Compound; System; Method; Remark; Result
SiO2(101) surface (α-cristobalite) bearing 4.9 OH/nm² as single silanols; "reaction O-Sb(OEt)2* + H2O → O-Sb(OH)(OEt)* + EtOH (co-reactant's ligand exchange; following O-H* + Sb(OEt)3 → O-Sb(OEt)2* + EtOH; the grafted Sb is bonded to one O of the surface), A = 1.63 nm² per surface cell"; r2SCAN+rVV10; -; "difference in zero-point energy between the transition state and the adsorbed state -0.08 eV; zero-point energy correction to the transition-state energy relative to the separated reactants 0.03 eV; zero-point energy correction to the adsorption energy before reaction 0.11 eV; zero-point vibrational contribution to the energy of reaction, from isolated reactants to isolated products 0.04 eV"
Ge(100)-(2×1):H with one H per dimer atom; "etch step (*Ge)2GeI2 + HI(g) → (*Ge)GeI3 + *GeH (HI breaking the Ge-Ge back bond; once the site has reacted with 1 HI), simulation cell of 1.28 nm²"; r2SCAN+rVV10; -; "change in zero-point energy from the adsorbed reactant to the transition state -0.05 eV; ZPE correction to the transition-state energy relative to the separated reactants -0.02 eV; ZPE correction to the reactant adsorption energy 0.02 eV; zero-point energy correction to the reaction energy relative to the separated reactants 0.06 eV"
amorphous Si3N4 with 4.3 NH2 and 4.3 NH per nm²; reaction N-H* + SiH3(NiPr2) → N-SiH3* + HNiPr2 (first ligand exchange), in-plane supercell area of 1.16 nm²; r2SCAN+rVV10; one patch of a glass that a learned potential made; "ZPE(TS) − ZPE(adsorbed reactants) -0.12 eV; zero-point energy correction to the transition-state energy relative to the separated reactants -0.10 eV; zero-point energy correction to the adsorption energy before reaction 0.02 eV"
(2×1)-reconstructed Si(100) surface with one NH2/H pair on every dimer and all NH2 on the same side of the row; etch step (*Si)2(*SiH)Si(NH2) + H2O(g) + H2O(g) → (*Si)2Si(NH2)(OH) + *SiH2 + H2O(g) (H2O breaking the Si-Si dimer bond, with a second H2O as the proton's relay), simulation cell of 1.18 nm²; r2SCAN+rVV10; the saddle may be that of another motion; "change in zero-point energy from the adsorbed reactant to the transition state -0.04 eV; ZPE correction to the transition-state energy relative to the separated reactants 0.13 eV"